{"compound": "Pt3Ti (100) surface", "space_group": "No. 139", "system": "t_film = 3.9 Å", "method": "PET-OMAD-S (machine-learned potential)", "surface energy [J/m²]": 2.34}
{"compound": "SrSbS2I (110) surface", "space_group": "No. 11", "system": "t_film = 4.2 Å", "method": "HSE06", "surface energy [J/m²]": 0.12}
{"compound": "Ga2Au2MgSr (10-10) surface", "space_group": "No. 164", "system": "t_film = 7.7 Å", "method": "PET-OMat-S (machine-learned potential)", "surface energy [J/m²]": 0.75}
{"compound": "Ba5Sr2", "space_group": "R-3m", "system": "(11-20) surface, 10.2 Å film", "method": "SevenNet-0 (machine-learned potential)", "surface energy [J/m²]": 0.06}
{"compound": "Ti5ZnGa2", "space_group": "I4/mmm", "system": "(100) surface, 9.9 Å film", "method": "HISS", "remark": "doubtful: it includes the strain energy of another functional's geometry", "surface energy [J/m²]": 1.87}
{"compound": "VWGeSi3", "space_group": "P4mm", "system": "(110) surface, 4.5 Å film", "method": "r2SCAN+SOC", "remark": "doubtful: it includes the strain energy of another functional's geometry", "surface energy [J/m²]": 1.96}
{"compound": "RhGe4 (10-10) surface", "space_group": "No. 152", "system": "t_film = 8.9 Å", "method": "WC", "remark": "doubtful: it includes the strain energy of another functional's geometry", "surface energy [J/m²]": 1.20}
{"compound": "LaPdZnGe2", "space_group": "I-4m2", "system": "(100) surface, 8.4 Å film", "method": "r2SCAN", "surface energy [J/m²]": 1.27}